First-principles data

Formula & Space group & experiment & Method & Result \\
\hline
Ag2S & Pca21 & Ag2S (P21/c): cohesive energy = 3.03 eV per atom (heats of formation); Ag2S (acanthite, P21/c): density = 7.2 g/cm³ & DFT (r2SCAN) & mass per unit volume 6.56 g/cc; cohesive energy (E_coh) 3.03 eV per atom \\
orthorhombic ScPtZn & Pnma & - & DFT (r2SCAN) & mass per unit volume 9.82 g/cc; signed distance to the hull of all other phases (positive above) 25 meV/atom; cohesive energy (E_coh) 4.72 eV per atom; total DOS at the Fermi energy 0.44 per eV per atom \\
monoclinic MgMoO4 & C2/c & - & r²SCAN+rVV10 & mass per unit volume 4.59 g/cc; cohesive energy (E_coh) 5.65 eV per atom \\
Hg2Sb4O5Br4 & C2/c & - & DFT (r2SCAN) & mass per unit volume 5.47 g/cc; signed distance to the hull of all other phases (positive above) 20 meV/atom; cohesive energy (E_coh) 3.09 eV per atom \\
monoclinic NaBH3 & C2/m & - & DFT (PBEsol) & mass per unit volume 1.29 g/cc \\
hexagonal Na3Be4As4 & P-6m2 & - & DFT (PBE) & mass per unit volume 2.94 g/cc; signed distance to the hull of all other phases (positive above) 105 meV/atom; cohesive energy (E_coh) 2.98 eV per atom; total DOS at the Fermi energy 0.34 per eV per atom \\
Li2CdGeTe4 & I-4 & - & r²SCAN+rVV10 & mass per unit volume 4.74 g/cc; signed distance to the hull of all other phases (positive above) 11 meV/atom; cohesive energy (E_coh) 2.91 eV per atom \\
trigonal GeAsTe & P3m1 & - & DFT (r2SCAN) & mass per unit volume 6.56 g/cc; signed distance to the hull of all other phases (positive above) 215 meV/atom; cohesive energy (E_coh) 2.85 eV per atom; total DOS at the Fermi energy 0.44 per eV per atom \\